Formula & Symmetry & Case & Theory & Remark & Result \\
\hline
gas-phase ion-pair formation e⁻ + Si(OMe) → Si⁻ + OCH3⁺ (rearranged) + e⁻ & - & - & PBE0-D3(BJ)//ωB97X-D3(BJ) & not checked against measurements & thermochemical threshold E_th(0 K) 10.30 eV \\
clean (001) surface of silicon with 2×1 periodicity & - & reaction SiH2Cl2(g) → SiHCl2* + H* (dissociative adsorption) at neighbouring atoms of two dimers in one row (bare Ge and bare Ge), slab model with a 2.36 nm² lateral cell & transition-state theory on rev-vdW-DF2//r²SCAN+rVV10 & r2SCAN+rVV10 missed its lab check on barriers; a state with two lone dangling bonds may have a lower, spin-polarized form & log₁₀ of the first-order rate constant for reaction from the adsorbed state, in s⁻¹, at 800 °C 9.6; log₁₀ of the first-order rate constant for reaction from the adsorbed state, in s⁻¹, at 1000 °C 10.0 \\
bare Co(0001) & - & Pt atom (in C7H10Pt; bonded to 3 C, and to 3 Co of the surface) of reacted Pt(MeCp)Me3 (split into C7H10Pt (on Co) and 2 × CH3 (on Co)), coverage 1.19 per nm² & PBEsol ΔSCF on r²SCAN+rVV10 geometries & not checked against measurements; other products may be lower; less sure for a transition metal in a compound & core-level Pt 4f7/2 binding-energy shift (relative to Pt bonded to 8 C in gaseous Pt(MeCp)Me3, after adding the adsorbate-free surface's work function) -2.31 eV \\
cluster of 5 Pd atoms on adsorbate-free tetragonal W2N(001) isostructural with β-Mo2N & - & most stable structure located, not reacted with the substrate & RPBE & the same calculation in r2SCAN+rVV10 missed its lab check; rests on an intact structure that is metastable against reacting with the surface; the surface is metastable, as it has a lower form & reaction energy for dissociation into adsorbed fragments of 3 and 2 atoms 1.77 eV \\
the reaction Sc(acac)3* → Sc(acac)2* + acac* on Sc/Si-terminated ScSi(010) (axes c < a < b) & - & acac: acetylacetonate & rev-vdW-DF2 & this method missed its lab check; the program warned about an electronic state & E_a from the adsorbed reactant 0.88 eV; transition-state energy relative to the gas-phase reactant -4.54 eV \\
V_O point defect at the 180° DW on (010) in o-HfO2 (Pca2_1) & - & tetragonal order retained and polar layers in registry across the DW, defect charge +1, site (0.25, 0.75, 0.25) of the nonpolar reference cell, O site coordination 3, 1 defect/53 Å² of DW, DW propagation by intra-tetrahedral O displacement & r²SCAN+rVV10 & not checked against measurements; a lower form on the path isn't counted; uncorrected for its images' field, which can attract the wall & migration barrier for the domain-wall step through the defect, easier direction 0.015 eV; activation energy for the domain wall to step through the defect (harder direction) 0.016 eV; highest overall energy barrier for domain-wall motion past the defect in the easier direction 0.344 eV; overall activation energy for the domain wall to cross the defect, harder direction 0.350 eV \\
clean (101) surface of anatase TiO2 & - & etch step CF4(g) → CF3 (on 1 O) + F (on 1 Ti) (CF4 breaking its C-F bond), periodic surface cell, 1.16 nm² in area & transition-state theory on r²SCAN+rVV10 & not checked against measurements & log10 of the rate of passing over the activation barrier in s⁻¹ per available site, gas reactant at 1 Torr, 25 °C -33.0; log10 of the rate of passing over the activation barrier in s⁻¹ per available site, gas reactant at 1 Torr, 250 °C -17.8; log10 of the rate of passing over the activation barrier in s⁻¹ per available site, gas reactant at 1 Torr, 600 °C -9.5; log10 of the first-order rate constant in s⁻¹ for reaction of the adsorbed reactant at 25 °C -27.3; log10 of the first-order rate constant in s⁻¹ for reaction of the adsorbed reactant at 250 °C -10.3; log10 of the first-order rate constant in s⁻¹ for reaction of the adsorbed reactant at 600 °C -1.3 \\
diamond cubic silicon & Fd-3m & Ge-N pair (Ge_Si–N_i), charge -1, C1 symmetry, local vibrational mode: the 2nd highest of 2 & PBEsol at r²SCAN's lattice & - & harmonic mode frequency ω (64-site supercell, Brillouin zone sampled at one point) 667 cm^-1 \\
fluorinated α-Al2O3(0001), with 15.3 F per nm² & - & reaction Al(NMe2)2* + F* + Ga(NMe2)3(g) → Al(NMe2)3* + GaF(NMe2)2(g) at a top Al atom (originally bonded to 3 O and 3 F), 1.37 nm² cell & rev-vdW-DF2//r²SCAN+rVV10 & not checked against measurements; a state may be metastable; the last uptake includes an O atom's return to its site & reaction energy of ligand uptake 1.27 eV \\
Sc-doped wurtzite GaN with Sc on 41.7% of cation sites & - & (0001) layer biaxially strained by +1%, one Ga28Sc20N48 quasirandom cell, no configurational averaging & DFT (PBEsol) & not checked against measurements & a lattice parameter 3.365 Å; unit-cell parameter c 5.109 Å \\
the gas-phase ligand exchange WF6 + Al(CH3)2Cl → WClF5 + Al(CH3)2F & - & - & ωB97M-V//ωB97X-D3(BJ) (ωB97X-V for some structures) & - & Eckart tunneling correction factor for the highest transition state at 100 °C 1; Eckart tunneling correction factor for the highest transition state at 200 °C 1; Eckart tunneling correction factor for the highest transition state at 300 °C 1; Eckart tunneling correction factor for the highest transition state at 400 °C 1 \\
(101) face of alpha-cristobalite SiO2 carrying 4.9 hydroxyls per square nanometre as single silanols & - & Ru atom (in C5H5Ru; bonded to 5 C, and to 2 O of the surface) of the adsorbed product of the step O-H* + RuCp2 → O-Ru(C5H5)* + CpH, at a coverage of 0.61/nm² & HSE06 ΔSCF on r²SCAN+rVV10 geometries & its lab check passed, but had no case like this; its calibration, in a metal, may not carry over; the product may have lower forms; less sure for a transition metal in a compound & Ru 3d5/2 binding energy (referenced to the vacuum level of the adsorbate-free surface, calibrated to one measured line) 286.51 eV \\
Ti_S in free-standing monolayer 2H-WS2 & - & - & dielectric-dependent range-separated hybrid r²SCAN & such values missed their lab check & (1+/0) defect level above the top of the valence band 0.74 eV; (1+/0) defect level below the bottom of the conduction band 2.19 eV; (+1/0) transition level referenced to vacuum -5.69 eV; (0/1-) defect level above the top of the valence band 2.54 eV; (0/1-) defect level below the bottom of the conduction band 0.39 eV; (0/-1) transition level referenced to vacuum -3.89 eV \\
Al & Fm-3m & jump of one solute W atom into a neighboring Al vacancy, 2.83 Å jump with fractional vector 0, 0.5, 0.5 & RPBE + a wind-force scattering model & the same calculation in r2SCAN missed its lab check & electromigration wind-force coefficient K, Z*_wind × ρ, with j parallel to the jump vector (negative = force in the direction of electron flow) -1511 μΩ-cm \\
missing Si atom close to the HfO2/Si(001) heterointerface & - & 3.1 Å inside the Si from Si/HfO2 interface 1 (top (001) face of Si), site with 4 bonds to Si & hybrid DFT (HSE06) & one site in one model; includes a wider rearrangement of the stack; this method missed its lab check & ε(0/-2) − E_VBM, Si 1.08 eV; separation of the Si conduction-band bottom from the 0/-2 charge-state transition level, E_CBM − ε 0.04 eV; (0/-2) charge transition level above the VBM of amorphous HfO2 3.29 eV; trap depth below the conduction band of amorphous HfO2, 0/-2 transition 2.26 eV \\
gaseous IrO2H2⁺ & - & singlet, cation of: dihydridodioxoiridium & ωB97X-D3(BJ) & - & r(Ir-O) (center to ligand) 1.655 Å; r(Ir-H) (center to ligand) 1.571 Å; H-Ir-H bond angle 82 degrees; angle H-Ir-O 103 degrees; O-Ir-O bond angle 145 degrees \\
bixbyite In2O3 & Ia-3 & Cr on In's site, charge 0, spin 3/2, on the In site with 6 O at a mean 2.18 Å, about S6 symmetry, nucleus: In with 6 O at 2.13 to 2.24 Å, 3.81 Å from the atom with the most spin, mean of 6 alike & hybrid DFT (HSE06) & the sign means little, as η is near 1 & NQCC of ¹¹⁵In 117 MHz; electric field gradient asymmetry parameter 0.92 \\
InGaZnO4 (R3m) containing 3.1×10²¹ cm⁻³ of Hf_Ga defects (25% of Ga sites) & - & periodically doped crystal, Ga and Zn segregated by layer, neutral dopants, cell held at the pristine r2SCAN size and shape, no spin-orbit interaction & DFT (r2SCAN) & the same calculation in HSE06 missed its lab check & m*_e,opt 0.642 m₀; bare free-carrier plasmon energy 2.57 eV \\
reaction Zn(Me-amd)(C2H5)* → Zn(C2H5)* + Me-amd* on Ir(111) & - & Me-amd: N,N'-dimethylacetamidinate & harmonic transition-state theory on rev-vdW-DF2 & this method missed its lab check on barriers; no saddle was found on the path & log10 k_fwd (s⁻¹) at 200 °C 12.8; log10 k_fwd (s⁻¹) at 300 °C 13.0; log10 k_fwd (s⁻¹) at 400 °C 13.1; log10 of the reverse rate constant in s⁻¹ at 300 °C, per site at unit coverages 6.3; log10 of the reactive uptake coefficient per gas-surface collision at T = 300 °C 0.0 \\
gas-phase reaction AlCpI2 → AlCp + I2 & - & - & transition-state theory on ωB97M-V//PBE0-D3(BJ) with Lindemann falloff & this method missed its lab check on main-group rates; the saddle lies below the separated products; the program warned about an electronic state; a bond opens before this saddle, over an unknown barrier & decadic logarithm of the maximum rate coefficient in s⁻¹ at 300 °C in 100 Pa of N2 -13.6 \\
wurtzite-structure GaN alloyed with Sc at 16.7% cation-site occupancy, Sc atoms filling entire columns along c & - & fully relaxed Ga40Sc8N48 supercell & r²SCAN+rVV10 & - & density 5.618 g cm⁻³; effective polar optical phonon frequency in the plane normal to c 548 cm^-1; effective polar phonon frequency for E ∥ c 502 cm^-1 \\
gas-phase reaction NbCl4(NHMe) → NbCl4 + NHMe & - & - & CCSD(T)//PBE0-D3(BJ) & not checked against measurements & BDE at 298 K 265.7 kJ mol⁻¹ \\
an isolated pair of neutral Sb and Tl atoms & - & lowest electronic state found & scalar-relativistic r²SCAN & - & ε_HOMO(R = 0.9 Å) -1.96 eV; ε_HOMO(R = 1 Å) -3.14 eV; ε_HOMO(R = 1.1 Å) -5.72 eV; ε_HOMO(R = 1.2 Å) -7.00 eV; ε_HOMO(R = 1.3 Å) -6.56 eV; ε_HOMO(R = 1.4 Å) -6.26 eV \\
TiN(111), with a full layer of NH in the places of the next N & - & reaction N-H* + TiCl4 → N-TiCl3* + HCl (first ligand exchange), slab model with a 0.93 nm² lateral cell & RPBE//r²SCAN+rVV10 & r2SCAN+rVV10 missed its lab check on barriers; a higher saddle may lie on the way; a lower path may exist & E_a from the adsorbed state 1.78 eV; ΔE‡ measured from the infinitely separated reactants 1.51 eV; reverse barrier from the adsorbed products 0.99 eV; ΔE‡_overall, largest rise from any state to a subsequent one, desorption step included 1.78 eV \\
amorphous In-Ga-Zn oxide (In:Ga:Zn = 1:1:2) & - & Zn atom (with a share of the trapped electrons; neighbours O at 1.96, 2.01 and 2.10 Å; nearest metal In at 2.75 Å; 1.94 Å from the defect) at an O vacancy holding one H (charge -1; as H on metal; the missing O was bonded to 2 In and 2 Zn; nearest metals In at 1.7 Å, Zn at 1.9 Å, Zn at 2.0 Å, Zn at 2.6 Å and Zn at 3.3 Å) & r²SCAN ΔSCF & not checked against measurements; a learned potential made the glass; it may ionize in a larger cell; metals trap two of the electrons, and in HSE06 such forms are almost never as stable as charge +1; includes a lasting rearrangement of the glass; without the cell's charged background, about 0.2 eV higher per unit of positive charge & Zn 2p binding energy relative to the average for zinc in the defect-free film -0.21 eV \\
amorphous In-Ga-Zn oxide (In:Ga:Zn = 5:1:6) & - & Zn atom (bonded to 5 O; 3.23 Å from the defect) at interstitial H (charge -1; as H on metal; nearest metals In at 1.9 Å, In at 1.9 Å, In at 2.8 Å, Zn at 3.0 Å and Zn at 3.2 Å) & DFT (r2SCAN) & such values missed their lab check; a learned potential made the glass; usually not the lowest form at this charge & ⁶⁷Zn quadrupolar coupling constant C_Q -19.3 MHz; quadrupolar asymmetry parameter η_Q 0.70 \\
an O vacancy with added Cl near the interface of amorphous SiO2 on amorphous InGaZnO4 (model 2) & - & 1.2 Å into the amorphous InGaZnO4 from interface 1 & hybrid DFT (HSE06) & one site in one model & total spin moment in charge state +1 0.00 Bohr magnetons; nearest-neighbor distance of the Cl atom, to Zn, charge state +1 2.278 Å; IAO partial charge on Cl (charge state +1) -0.44 e \\
melt-quenched amorphous InGaZnO4 (quench rate 3 K/ps) & - & O atom (bonded to 2 In, 1 Ga and 1 Zn at 1.91 to 2.29 Å), quenched, defect-free, sample ID 5 & HSE06 on r²SCAN geometries & such values missed their lab check; a learned potential made the glass & ¹⁷O quadrupolar coupling constant C_Q -3.76 MHz \\
β-Si3N4 (0001) slab with 6.0 surface NH2 and 6.0 surface NH per square nanometer & - & etch step (*N)SiF3 + PF5(g) → *N(PF4) + SiF4(g) (PF5 breaking the last Si-N back bond; once the site has reacted with 2 HF; the site also has a dative bond), periodic surface cell, 1.50 nm² in area & HSE06-D3(BJ)//r²SCAN+rVV10 & not checked against measurements; the reference surface relaxed to a lower form & E_ads of the reactant prior to reaction (more negative = stronger binding) -0.27 eV \\
O-deficient, Ba-doped monoclinic ZrO2 (P21/c), 3.12% of cation sites holding Ba and 1.56% of O sites empty for charge neutrality & - & in-plane cell vectors of the polar phase's (001) plane scaled by 0% biaxial strain, own orientation of lowest energy, one special quasi-random Zr31BaO63 cell & r²SCAN+rVV10 & - & average volume per cation 35.02 Å3; in-plane film stress, averaged over the two in-plane directions (tensile > 0) -0.7 GPa \\
C & Fd-3m & interstitial Cr & DFT (r2SCAN) & - & nearest-neighbour Cr–C distance, charge state +2 1.74 Å; nearest-neighbour Cr–C distance, charge state +1 1.73 Å; nearest-neighbour Cr–C distance, charge state 0 1.72 Å; nearest-neighbour Cr–C distance, charge state -1 1.76 Å \\
Cu2O(100) with 5.6 bridging OH/nm² (model of native copper oxide) & - & reaction O-H* + MoCl5 → O-MoCl4* + HCl at a full inhibitor layer of aniline (bound by aniline + OH* → C6H6N* + H2O; 4.2 per nm²), 1.43 nm² of surface per supercell & rev-vdW-DF2//r²SCAN+rVV10 & not checked against measurements & transition-state level, with the zero of energy at the separated reactants 1.61 eV; TS energy on the inhibited surface relative to that on the uninhibited surface, each at its best site 3.09 eV; E(adsorbed products) − E(separated reactants) 0.17 eV; overall energy change of reaction from isolated reactants to isolated products 0.43 eV \\